Calculated properties

- W₂SSe₃ (space group P-3m1), P atom occupying a S lattice site (PS), 25% P: PBE+D3(BJ) a 3.251 Å, lattice parameter c 25.08 Å, mean dopant-site bond length (CN = 3) 2.412 Å, volumetric strain based on volume per atom -0.239 %
- In₂Ga₂P₃As (space group R3m), Si atom occupying a P lattice site (SiP) (next to 3 Ga and 1 In), 1 in 12: DFT (PBEsol) energy of substitution 1.32 eV
- IrSi2 (space group Fm-3m), (111) surface, 9.8 Å film: DFT (PBEsol) WF 5.12 eV
- (100)-oriented Rh₂CoNi₂Al₅ surface (space group C2/m), 17.6 Å film: DFT (PBEsol) DOS near EF (about ±0.2 eV) 0.460 states/eV per atom